r²SCAN gives RaBiAtO$_6$ (P312, trigonal) an electric field gradient V$_{zz}$ at At of 0.193 ×10²¹ V/m², an EFG asymmetry parameter η at the At site of 0.00, an electric field gradient V$_{zz}$ at O of 9.40 ×10²¹ V/m², an EFG asymmetry parameter η at the O site of 0.65, an abs(C$_Q$) for O of 5.82 MHz and a highest O NQR frequency of 1.63 MHz. r2SCAN+rVV10 predicts that Cu$_5$Al$_2$Te$_7$ (C2, monoclinic) has a PDOS(E$_F$) of copper 3d orbitals per eV per atom of Cu of 0.41, a PDOS(E$_F$) of aluminum 3p orbitals per eV per atom of Al of 0.073, a PDOS(E$_F$) of tellurium 5s orbitals per eV per atom of Te of 0.011 and a PDOS(E$_F$) of tellurium 5p orbitals per eV per atom of Te of 0.67.